a-InGaZnO4 (cooling rate 270 K/ps), Ga atom (bonded to 4 O; 3.85 Å from the defect) at an O vacancy (charge +2; the missing O was bonded to 1 In, 1 Ga and 1 Zn; nearest metals Zn at 2.0 Å, In at 2.3 Å, Ga at 2.5 Å, Zn at 3.1 Å and In at 3.3 Å)
functional: r²SCAN
remark: not checked against measurements; a learned potential made the glass; without the cell's charged background, about 0.2 eV higher per unit of positive charge; with the core hole its sign may differ
initial-state gallium 1s core-electron binding energy minus its mean value in the film without defects: 0.39 eV
defect-induced initial-state shift in the Ga 1s binding energy of the same atom: 0.19 eV